Calculated properties

Task: estimate the r2SCAN result for Zr$_2$Ir$_2$Al$_3$Ga (space group No. 8) (biaxial ε$_∥$ = +1%, (010) plane).
Answer: density of states within about 0.2 eV of the Fermi energy 0.420 states/eV per atom, elastic strain energy 2.214 meV/atom and average in-plane stress (tensile positive) 2.033 GPa

Task: estimate the r2SCAN result for Ti$_5$In (space group No. 65) (ε_[010] = +0.75%, uniaxial).
Answer: density of states within about 0.2 eV of the Fermi energy 1.271 states/eV per atom

Task: estimate the PBEsol result for Fe$_4$Ir$_2$GaSi (space group No. 115).
Answer: density of states within about 0.2 eV of the Fermi energy 0.472 states/eV per atom, spin polarization near the Fermi level -20.32 %, isotropic shear modulus μ (Hill approximation) 83.29 GPa, E$_{VRH}$ 224.0 GPa, elastic stiffness coefficient c$_{11}$ 381.4 GPa and elastic stiffness coefficient c$_{12}$ 135.0 GPa

Task: estimate the MN15-L result for CoNi$_4$Al$_5$ (space group No. 156).
Answer: density of states within about 0.2 eV of the Fermi energy 0.630 states/eV per atom, spin polarization near the Fermi level -43.40 % and maximum spin magnetic moment on a single atom 1.812 μ_B

Q: What does PBEsol give for BaNa$_6$As (space group No. 166)?
A: The density of states within about 0.2 eV of the Fermi energy is 0.538 states/eV per atom.

Task: estimate the BLYP result for YNi$_3$Al$_2$ (space group No. 65).
Answer: density of states within about 0.2 eV of the Fermi energy 0.755 states/eV per atom

Task: estimate the PBEsol result for ordered Hf$_{0.2}$Ti$_{0.8}$C (space group No. 166) (ε_[11-20] = +1.5%, uniaxial).
Answer: density of states within about 0.2 eV of the Fermi energy 0.153 states/eV per atom, elastic strain energy 3.207 meV/atom and σ$_{uniaxial}$ (tensile > 0) 6.504 GPa

Task: estimate the r2SCAN result for Fe$_3$Cd (space group No. 223).
Answer: density of states within about 0.2 eV of the Fermi energy 0.889 states/eV per atom, spin polarization near the Fermi level -64.70 % and maximum spin magnetic moment on a single atom 2.889 μ_B

Q: What does r2SCAN give for SrPt$_3$B (space group No. 99) (cell parameters taken from CaPt$_3$B)?
A: The density of states within about 0.2 eV of the Fermi energy is 0.324 states/eV per atom, the isotropic shear modulus μ (Hill approximation) is 60.06 GPa, the E$_{VRH}$ is 163.9 GPa, the elastic stiffness coefficient c$_{11}$ is 270.2 GPa, the elastic stiffness coefficient c$_{12}$ is 177.9 GPa and the elastic stiffness coefficient c$_{13}$ is 162.4 GPa.

Q: What does vdW-DF2 give for tin (space group No. 12)?
A: The density of states within about 0.2 eV of the Fermi energy is 0.140 states/eV per atom.

Q: What does OFR2 give for Sc$_2$RuPd (space group No. 225)?
A: The density of states within about 0.2 eV of the Fermi energy is 0.347 states/eV per atom and the mean Fermi velocity ⟨v$_F$⟩ is 4.882 10⁵ m/s.

Q: What does r2SCAN give for Hf$_6$Ga$_2$Si (space group No. 123)?
A: The density of states within about 0.2 eV of the Fermi energy is 0.912 states/eV per atom.